DFT results

* bare InAs(110), etch step *AsH + HF(g) → F (on 1 In) + *AsH-H (HF splitting its H-F bond; once the site has reacted with 1 HF), 1.57 nm² cell: HSE06-D3(BJ)//r²SCAN+rVV10 (remark: its k-points omit Γ, so the gap may be too wide; the product is barely a minimum) theoretical gap of the thin slab with its surface states (with the products adsorbed) 2.03 eV